{"formula": "aluminum nitride", "case": "Na(Al) center, charge 0, spin 1, about Cs symmetry, nucleus: Al with 4 N at 1.87 to 1.89 Å, 1.89 Å from the atom with the most spin, mean of 2 alike", "xc": "PBEsol on HSE06 geometries", "quadrupole coupling eQVzz/h of ²⁷Al [MHz]": 3.35, "net spin on the atom (in its Voronoi cell) [electrons]": 0.000}